Task: estimate the r2SCAN+U result for orthorhombic CoK3F6 in Cmmm, orthorhombic.
Answer: enthalpy of formation -2.72 eV per atom